DFT results

Task: estimate the r²SCAN result for a neutral Se-on-Cd antisite defect (site 3 of 4) in Cd4ZnS4Se (No. 8) (vs. pure elements, 30 atoms/cell).
Answer: defect formation energy 3.30 eV

Task: estimate the BEEF-vdW result for the Sc2InSe (11-20) surface (No. 194) (t_film = 9.1 Å).
Answer: work function 3.36 eV

Q: What does r2SCAN+D3(BJ)-ATM give for the Rb2AgRhCl6 (10-10) surface (No. 164) (t_film = 12.0 Å)?
A: The surface energy is 0.19 J/m².

Q: What does r²SCAN give for the Y3NiAl3Ge2 (10-10) surface (No. 189) (t_film = 6.0 Å)?
A: The mean distance to the nearest neighbour is 2.693 Å, the distance between the film's outermost nuclei is 4.781 Å and the shortest distance between two atoms is 2.614 Å.